## Mo2SSe2Te [P3m1]
PBE results
remark: doubtful: it includes the strain energy of another functional's geometry
E_f: -0.56 eV/atom

## G-phase Cr6Ni16Si7
PBE results
E_f: -0.32 eV/atom

## InGaAlAs3 [Cm, monoclinic]
PBE results
E_f: -0.33 eV/atom

## AuAlNI [R3m]
LDA results
remark: doubtful: it relaxed to a cell whose proportions differ from the given one's by over 8%
E_f: -0.46 eV/atom

## TaVO5 [Pm, monoclinic]
LDA results
E_f: -2.83 eV/atom

## Na2CoSn2O6 [Fdd2, orthorhombic]
PBE+U results
E_f: -1.81 eV/atom

## AgScGe2O6 [R-3, rhombohedral]
PBEsol results
E_f: -1.84 eV/atom

## GaAlNSb [R3m]
PBE results
E_f: 0.07 eV/atom

## PdNi3Si2 [P-3m1, trigonal]
PBE results
E_f: -0.50 eV/atom

## Nb2O5 (niobia) [Pbam, orthorhombic]
r2SCAN results
remark: doubtful: it includes the strain energy of another functional's geometry
E_f: -2.84 eV/atom
expt.: Nb2O5 (phase not stated): formation enthalpy -463.2 kcal/mol, or -2.869 eV/atom (298 K)

## Zn2HfSnO6 [P2_1/c, monoclinic]
PBEsol results
E_f: -2.14 eV/atom

## ThHf2O6 [C2/m, monoclinic]
r2SCAN results
remark: doubtful: two programs disagree under PBEsol
E_f: -3.87 eV/atom

## ordered PbZr0.5Hf0.5O3 [P4/mmm, tetragonal]
SevenNet-0 (machine-learned potential) results
E_f: -2.49 eV/atom

## RbNaNiF4 [I4mm, tetragonal]
PBEsol results
E_f: -2.22 eV/atom

## ordered In0.25Ga0.75P0.75Sb0.25 [Pmm2, orthorhombic]
PBE results
E_f: -0.26 eV/atom

## ScPS4 (scandium thiophosphate) [I-4, tetragonal]
PBE results
E_f: -0.79 eV/atom

## ordered Hf0.5Zr0.5Zn3 [I4mm, tetragonal]
PBEsol results
E_f: -0.20 eV/atom

## CdSnHg2S4 [Pmmm, orthorhombic]
WC results
remark: doubtful: it includes the strain energy of another functional's geometry
E_f: -0.44 eV/atom

## ordered Ta0.25Nb0.75C [P-6m2, hexagonal]
PBEsol results
E_f: -0.44 eV/atom

## AlTaO4 [C2/m]
MACE-MPA-0+D3(BJ) (machine-learned potential) results
E_f: -3.13 eV/atom

## ZrTa2C3 [C2/c]
LDA results
E_f: -0.85 eV/atom

## Si2CGe [P-4m2, tetragonal]
PBE+D3 results
remark: doubtful: it includes the strain energy of another functional's geometry
E_f: 0.30 eV/atom

## LiCa2Ni7 [P-4m2, tetragonal]
PBE results
E_f: 0.03 eV/atom

## Sc2Ge2Te5 [P-3m1, trigonal]
optB88-vdW results
E_f: -0.75 eV/atom